crystal	symmetry	case	theory	remark	result
In3Tb10Sb3	P-62m, No. 189	-	r²SCAN+rVV10	4f moments left out; the magnetic order is undecided	net spin moment 0.1 Bohr magnetons per atom
Al4Sb3As	I-42m	(102) surface	DFT-r2SCAN	on (102), next to Al and Sb	ΔE‡_diss from H2(g) (r²SCAN) 0.8 eV; r2SCAN energy of H2 fragments coadsorbed on neighboring sites 0.02 eV; TS energy for H2 bond scission calculated with the r2SCAN meta-GGA 0.80 eV
BiY2O2	I4/mmm, No. 139	-	DFT-PBEsol	-	volume 20 A^3/atom
Al2CoHf3C	Fd-3m, No. 227	-	DFT-r2SCAN	-	E_form -0.7 eV per atom